Computed values

crystal; symmetry; method; net moment [μB per atom]
orthorhombic CeIr2Al5; No. 71; r2SCAN; 0.00
Mg2TiO4; Pnma; HSE06; 0.00